With rev-vdW-DF2, we obtain for TaBr3 adsorbed on N-terminated ε-TaN(10-11) a smallest bond length between Ta of the adsorbate and N of the surface of 2.08 Å, a shortest tantalum-tantalum bond from adsorbate to surface of 2.61 Å, a smallest bond length between Br of the adsorbate and Ta of the surface of 2.76 Å and a maximum Ta-Br bond length within the adsorbate of 2.79 Å.